Q: What does r2SCAN on HSE06 geometries give for Co on Ge's site in diamond-cubic Ge (Fd-3m) (at the measured lattice, charge -2, spin 3/2, about Td symmetry, nucleus: Co with 4 Ge at 2.35 to 2.36 Å, part of the defect and with the most spin) (remark: not checked against measurements)?
A: The quadrupolar coupling constant CQ of ⁵⁹Co is 0.00 MHz.

Q: What does HSE06 hybrid DFT give for an interstitial cobalt atom next to an indium substitutional in diamond cubic Si (Fd-3m) (charge 0, spin 1, about C3v symmetry, nucleus: Co with 9 Si at 2.46 to 2.80 Å and 1 In at 2.57 Å, part of the defect and with the most spin) (remark: not checked against measurements)?
A: The quadrupolar coupling constant CQ of ⁵⁹Co is 9.93 MHz and the EFG asymmetry parameter η is 0.00.

Task: estimate the HSE06 hybrid DFT result for a cobalt substitutional on titanium in rutile TiO2 (charge -1, spin 2, about D2h symmetry, nucleus: Co with 6 O at 1.97 to 2.01 Å, part of the defect and with the most spin) (remark: not checked against measurements; the ground state is unsure).
Answer: quadrupolar coupling constant CQ of ⁵⁹Co 220 MHz and EFG asymmetry parameter η 0.19

Q: What does PBEsol on HSE06 geometries give for a cobalt substitutional on lanthanum in A-La2O3 (charge +3, spin 5/2, about Cs symmetry, nucleus: Co with 4 O at 1.79 to 1.83 Å, part of the defect and with the most spin) (remark: not checked against measurements; a lower, rearranged state exists; not a gapped ground state in this method)?
A: The quadrupolar coupling constant CQ of ⁵⁹Co is 49.7 MHz.